Calculated properties

compound & symmetry & case & functional & lowest direct r2SCAN+G0W0 bandgap [eV] & difference between the direct and fundamental band gaps (G0W0 from r2SCAN) [eV] \\
\hline
tetragonal thallium tetracyanoborate (TlBC4N4) & I41/a & start: r²SCAN & G0W0@r²SCAN & 8.05 & 0.01 \\